Calculated properties

| crystal | system | method | remark | result |
|---|---|---|---|---|
| 5-cation-layer unsupported (110) slab of polar Pmn2_1 HfO2 | H2O adsorbed on both surfaces at 2 per 47 Å² each, indexed to lattice parameters 3.4, 5.1 and 3.8 Å | r²SCAN+rVV10 | not checked against measurements; sensitive to the arrangement of H | effective coordination number in cation layer 1, counted from the surface with the higher vacuum level 6.3; effective coordination number in cation layer 2, counted from the surface with the higher vacuum level 6.6; effective coordination number in cation layer 3, counted from the surface with the higher vacuum level 6.6; effective coordination number in cation layer 4, counted from the surface with the higher vacuum level 6.6; effective coordination number in cation layer 5, counted from the surface with the higher vacuum level 6.3 |
| unsupported 8-cation-layer (101) slab cleaved from ferroelectric o-ZrO2 (Pca21) | polar c axis, bare surfaces | r²SCAN+rVV10 | not checked against measurements; it may have no barrier to the lower form; only metastable | cation layer 1 effective coordination number (layers numbered from the +P face) 4.6; cation layer 2 effective coordination number (layers numbered from the +P face) 6.1; cation layer 3 effective coordination number (layers numbered from the +P face) 6.4; cation layer 4 effective coordination number (layers numbered from the +P face) 6.5; cation layer 5 effective coordination number (layers numbered from the +P face) 6.5; cation layer 6 effective coordination number (layers numbered from the +P face) 6.5 |
| unsupported 8-cation-layer (011) slab cleaved from ferroelectric o-Hf0.5Zr0.5O2 (Pca21) | polar axis c, Hf and Zr in alternate planes, at +3% biaxial strain, with 1 × (OH⁻ added on the positive face and H⁺ added on the negative face) per 40 Å² cell | r²SCAN+rVV10 | not checked against measurements | cation layer 1 effective coordination number (layers numbered from the +P face) 5.5; cation layer 2 effective coordination number (layers numbered from the +P face) 6.4; cation layer 3 effective coordination number (layers numbered from the +P face) 6.7; cation layer 4 effective coordination number (layers numbered from the +P face) 6.4; cation layer 5 effective coordination number (layers numbered from the +P face) 6.4; cation layer 6 effective coordination number (layers numbered from the +P face) 6.3 |
| substrate-free TiO2 film (tetragonal rutile, P42/mnm) with (110) orientation and 4 layers of cations | 2×1 lateral supercell (A = 38 Å²), top and bottom surfaces each carrying 2 HCl | r²SCAN+rVV10 | not checked against measurements | eff. coordination no., cation layer 1 from the surface, avg. of both faces 5.8; eff. coordination no., cation layer 2 from the surface, avg. of both faces 5.9 |
| a free-standing (10-10) film of 12 cation layers cut from α (corundum, R-3c) Al2O3 | indexed on a 4.8 × 4.8 × 13.0 Å cell, with 6 HF taken up on each face per 62 Å² cell | r²SCAN+rVV10 | not checked against measurements | eff. coordination no., cation layer 1 from the surface, avg. of both faces 5.4; eff. coordination no., cation layer 2 from the surface, avg. of both faces 5.8; eff. coordination no., cation layer 3 from the surface, avg. of both faces 5.8; eff. coordination no., cation layer 4 from the surface, avg. of both faces 5.8; eff. coordination no., cation layer 5 from the surface, avg. of both faces 5.8; eff. coordination no., cation layer 6 from the surface, avg. of both faces 5.8 |